First-principles data

formula & space group & system & theory & low-frequency dielectric constant & experiment \\
\hline
Cs$_{3}$NbO$_{8}$ & I$\bar{4}$2m, No. 121 & - & DFT-PBEsol & 10.0 & - \\
RbKHgO$_{2}$ & I4mm, No. 107 & under uniaxial strain of +2.4% in the [001] direction & DFT-PBE & 7.7 & - \\
defect chalcopyrite ZnGa$_{2}$Se$_{4}$ & - & - & DFT-PBEsol & 11.0 & - \\
Nb$_{2}$O$_{5}$ & Pbam, No. 55 & under uniaxial strain of +1% in the [010] direction & DFT-PBEsol & 19.2 & unstrained Nb2O5 (amorphous): static permittivity = 40 \\
wurtzite AlN & P6$_{3}$mc, No. 186 & biaxially strained by +3.6% in the (0001) plane & PBE+D4 & 9.3 & unstrained AlN (wurtzite, P63mc): static permittivity = 8.5 (approximate) \\
ordered Mg$_{0.5}$Zn$_{0.5}$O & P3m1, No. 156 & biaxially strained by -1% in the (10$\bar{1}$0) plane & DFT-PBE & 7.7 & - \\
SrSnO$_{3}$ & Imma, No. 74 & - & DFT-PBE & 20.6 & SrSnO3 (perovskite, Pnma): static permittivity = 18 (ceramic, 293 K, at 1 MHz) \\
CaC2-type SrC$_{2}$ & - & - & DFT-PBEsol & 9.8 & - \\